## Cd$_{13}$In$_{2}$Se$_{16}$ (I-42m), Cu at an interstitial site ($\mathrm{Cu_{i}}$)
r2SCAN+rVV10 results
remark: may include the filling of a band
E$_{b}$ of one added Cu atom: -0.27 eV